First-principles data

Calculations on Sc3Pd2Si4 (C2/m) with r²SCAN yield a shear modulus μ of 59.6 GPa, a Young modulus of 154 GPa, a Poisson coefficient of 0.29, a density of 5.05 g/cm^3, a bulk modulus of 123 GPa and a universal elastic anisotropy (AU) of 1.1.